Calculated properties

compound, space group, case, theory, remark, result
Ba2V2Se2OF2, "I4/mmm, No. 139", -, MACE-MPA-0 (machine-learned potential), not the ground state, bulk modulus 83 GPa
BeZn3Te4, "R3m, No. 160", -, GGA-PBEsol, -, minimum optical phonon frequency ω_min at the Γ point (imaginary modes negative) 35.77 cm-1
Be3CdSe2Te2, Fmm2, -, r²SCAN+D3(BJ)-ATM, -, formation enthalpy -0.60 eV/atom
ordered Sr2LaAl0.5In0.5O, "I4/mmm, No. 139", -, HSE, without LO-TO splitting, highest Γ-point phonon frequency 335 cm-1
YTiCu, "P4/nmm, No. 129", at the lattice parameters of YScCu, r²SCAN+D3(BJ), -, DOS near E_F (about ±0.2 eV) 0.756 states/eV per atom; spin polarization around the Fermi energy 30.68 %; max. atomic spin moment m_s 0.381 μB
BaInGe, "P3m1, No. 156", -, WC, -, DOS near E_F (about ±0.2 eV) 0.485 states/eV per atom; average Fermi velocity 5.298 10⁵ m/s
ordered AlAs0.4Sb0.6, "I-4m2, No. 119", (001) plane strained biaxially by +1%, GGA-PBEsol, -, strain energy 1.407 meV per atom; average of the two in-plane principal stresses (tension taken as positive) 0.859 GPa
Pt3Ag2Cu, "P-3m1, No. 164", -, EAM (force field), -, cell volume per atom 14.6 Å³/atom